With rev-vdW-DF2, we obtain for 1T-Nb2CS2 in P-3m1 (at 1 GPa) a density of states within about 0.2 eV of the Fermi level of 0.284 states/eV per atom.
With DFT-LDA, we obtain for 1T-NbS2 in P-3m1 (at 2 GPa) a density of states within about 0.2 eV of the Fermi level of 0.498 states/eV per atom and a mean Fermi velocity of 5.282 10⁵ m/s.
Calculations on MgVRh2 in Fm-3m with BLYP yield a density of states within about 0.2 eV of the Fermi level of 1.214 states/eV per atom, a mean Fermi velocity of 1.731 10⁵ m/s, a spin polarisation near the Fermi level of 69.42 % and a largest spin moment on one atom of 0.817 μB.
Calculations on Mn2CoSi in F-43m (on the lattice of Mn2CoZn) with r2SCAN meta-GGA yield a density of states within about 0.2 eV of the Fermi level of 0.625 states/eV per atom, a mean Fermi velocity of 3.558 10⁵ m/s, a spin polarisation near the Fermi level of -42.77 % and a largest spin moment on one atom of 3.710 μB.